DFT results

At the GGA-PBEsol level, a Fe3Co2Pt(10-10) slab [P-3m1, No. 164] (3.5 Å film) shows a mean distance to the nearest neighbour of 2.268 Å, a distance between the film's outermost nuclei of 2.377 Å and a shortest distance between two atoms of 2.164 Å.
At the PET-OMAD-S (machine-learned potential) level, substitutional silicon on the arsenic site (SiAs) in Ti4As3 [I-43d, No. 220] (1 in 12) shows a substitution energy of 0.40 eV.
According to HISS, V2CoNi2Si4 [P3m1] has a density of states within about 0.4 eV of the Fermi level of 0.191 states/eV per atom, a spin polarisation near the Fermi level of -10.34 % and a largest spin moment on one atom of 2.045 μB.
According to TASK, a 2D sheet of Hf3TiS4Se4 [Pm, No. 6] (2 layers) has an electron affinity of 5.22 eV.
According to r²SCAN, Sb substituting for V (next to 3 S and 3 Se) in V2Pt2S3Se5 [P1] (1 in 4) (remark: doubtful: it includes the strain energy of another functional's geometry) has a substitution energy of 2.16 eV.
At the r²SCAN level, a Sn3AsTe2(110) slab [I4/mmm, No. 139] (9.1 Å film) shows a work function of 4.61 eV.
At the GGA-PBEsol level, YAgSSe [P21, No. 4] (remark: without LO-TO splitting) shows a highest zone-center phonon frequency of 290 cm-1.
At the r²SCAN level, a Sr2Pd2Ag(100) slab [P4/mbm, No. 127] (14.8 Å film) shows a work function of 2.32 eV.
At the HSE level, substitutional cobalt on the lithium site (CoLi) (site 1 of 2) in Föppl-structure LiO (1 in 36) shows a lattice constant a of 3.121 Å, a lattice constant c of 7.631 Å, a mean distance from the doped site to its 6 nearest neighbours of 2.169 Å and a change in volume per atom of 0.532 %.
At the GGA-PBEsol level, substitutional magnesium on the manganese site (MgMn) (next to 6 Co and 2 Mn) in Mn4Co3 [R-3, No. 148] (1 in 16) (remark: doubtful) shows a density of states within about 0.4 eV of the Fermi level of 0.782 states/eV per atom, a spin polarisation near the Fermi level of 60.16 %, a net spin moment of the cell of 46.84 μB and a largest spin moment on one atom of 2.695 μB.
According to optB88-vdW, substitutional potassium on the strontium site (KSr) in SrMgH4 [Cmc21, No. 36] (25% K) has a calculated widest gap near the Fermi level of 3.103 eV and a calculated gap between filled and empty levels of 0.000 eV.
At the DFT-LDA level, substitutional selenium on the zinc site (SeZn) in ZnMoO4 [P2/c, No. 13] (1 in 4) shows a net spin moment of the cell of 2 μB.
At the r²SCAN level, HfNi2Si2 [P4/nmm, No. 129] shows a lattice constant a of 3.700 Å and a lattice constant c of 9.705 Å.
At the r2SCAN+rVV10 level, a Sc4ZrNi5(110) slab [P4/mmm, No. 123] (4.4 Å film) shows a work function of 3.38 eV.
According to r²SCAN, substitutional barium on the potassium site (BaK) in K2H6SnO6 [R-3, No. 148] (1 in 8) has a calculated widest gap near the Fermi level of 4.347 eV and a calculated gap between filled and empty levels of 0.000 eV.
At the vdW-DF3-opt1 level, substitutional gold on the zinc site (AuZn) in MoZn6 [Fm-3m, No. 225] (1 in 24) shows a density of states within about 0.4 eV of the Fermi level of 0.632 states/eV per atom.